Computed values

formula & space group & case & functional & remark & result & measured \\
\hline
CuAg$_{3}$Br$_{4}$ & P-43m & - & PET-MAD-S 1.6+D3(BJ) (machine-learned potential) & - & formation energy -0.48 eV atom⁻¹ & - \\
RbBSe$_{3}$(010) surface & P2$_{1}$/c & 12.3 Å thick & GGA-PBEsol & - & mean nearest-neighbor separation 2.323 Å; slab thickness between the outermost nuclei 10.29 Å; smallest interatomic separation 2.037 Å & - \\
antifluorite Mg$_{2}$Ge(111) surface & - & 18.4 Å thick & HSE06+D3(BJ) & - & electron affinity (EA) 2.71 eV & - \\
ordered Ge$_{0.25}$Sn$_{0.625}$Si$_{0.125}$ & R3m & - & GGA-PBEsol & - & D(E) averaged from about 0.4 eV below to about 0.4 eV above E$_{F}$ 0.100 states/eV per atom & - \\
monoclinic InSe & - & two-dimensional crystal, 1-layer-thick film & HSE06@PBE & - & calculated E$_{g}$^dir 2.675 eV & bulk InSe (layered): smallest direct gap 1.42 eV (optical) \\
In & - & (001) slab, ≈12 Å thick, In → Sc substitution at the outermost In sites & GGA-PBE & - & mean nearest-neighbor separation 3.021 Å; out-of-plane distance between the outermost atoms 8.137 Å; nearest-neighbor distance between a substituted site and the rest of the film 2.976 Å & - \\
B2 ScAg(110) surface & - & 14.4 Å thick & DFT-LDA & - & vacuum work function 3.85 eV & - \\
ordered Ti$_{3}$Al$_{0.75}$In$_{0.25}$N & Im-3m & - & MACE-MPA-0 (machine-learned potential) & - & volume per atom 14.3 A^3/atom & - \\
chalcopyrite-type ZnGeP$_{2}$ & - & neutral zinc-on-phosphorus antisite defect ($\mathrm{Zn_{P}}$), calculated in a cell of 32 atoms & GGA-PBE & - & average nearest-neighbor outward relaxation at the defect site 0.134 Å; max. displacement of host atoms 0.275 Å & - \\
Pb2HfTiO6 & I4mm & neutral H interstitial, 30-atom cell, from the pure elements & SevenNet-0 (machine-learned potential) & - & defect formation enthalpy ΔH$_{f}$ 0.52 eV & - \\
IrAl & P3m1 & under -3% of biaxial strain in the (0001) plane & r²SCAN & - & D(E) averaged from about 0.4 eV below to about 0.4 eV above E$_{F}$ 0.488 states/eV per atom & - \\
MoGeSi & I4mm & (110) surface, 7.0 Å film & GGA-PBEsol & - & calculated band gap E$_{g}$ 0.00 eV & - \\
ordered In$_{0.5}$Ga$_{0.5}$S & R3m & two-dimensional crystal, 4 monolayers & DFT-LDA & doubtful & ionization potential (IP) 5.05 eV & - \\
WIrO$_{4}$(010) surface & Cmmm & 6.7 Å thick & GGA-PBEsol & - & vacuum work function 5.56 eV & - \\
Al5PAs4 & Imm2 & (100) surface, 4.0 Å film & GGA-PBEsol & - & specific surface energy 0.70 J m⁻² & - \\
tetrarooseveltite (BiAsO$_{4}$) & - & neutral oxygen vacancy ($\mathrm{V_{O}}$), vs. pure elements, 24 atoms/cell & SevenNet-l3i5+D3(BJ) (machine-learned potential) & - & defect formation enthalpy ΔH$_{f}$ 1.95 eV & - \\